Computed values

A surface Ga atom (bonded to 4 O, and to O of the adsorbate; 2.4 Å below the adsorbate-free surface's top heavy atom) beside reacted hexafluoroacetylacetone (enol) (split into C5HF6O2 (on Ga) and H (on O)) on amorphous InGaZnO4 with a surface OH density of 6.9 nm⁻² (surface concentration Γ = 0.86 nm⁻²) was studied in r2SCAN ΔSCF on r2SCAN+rVV10 geometries (remark: its lab check passed, but had no case like this; one small patch, and a learned potential made the glass; the surface is metastable, as it has a lower form; its calibration, in a metal, may not carry over; other products may be lower), where its E_B(Ga 2p3/2) (adsorbate-free surface E_vac = 0, calibrated to one experimental line) equals 1122.36 eV.